How well do first-principles methods describe Ta3VS6 (P6322)?

### Band gap
| source | value | notes |
|---|---|---|
| lab | 0 eV | metallic, no gap |
| DFT-HSE06 | 0.00 eV | calculated |
| DFT-r2SCAN | 0.00 eV | calculated |
| r2SCAN+rVV10 | 0.00 eV | calculated |